MgY3C [Pm-3m] / r2SCAN-L / volume per atom: 24.5 Å³ per atom
ZnHgMg2SeTe3 [Cm] / r2SCAN+rVV10+SOC (remark: doubtful: it includes the strain energy of another functional's geometry) / formation energy: -0.71 eV per atom
In2AlPd9 [Immm], biaxial ε∥ = +0.8%, (001) plane / r2SCAN / density of electronic states g(E) within roughly 0.4 eV on either side of the Fermi level: 0.467 states/eV per atom / total energy per atom referenced to zero strain: 1.069 meV per atom / average in-plane stress (tensile positive): 1.262 GPa
Mo2TaN [C2/m], with the lattice vectors of TaV2N / r2SCAN / calculated VBM–CBM gap: 0.00 eV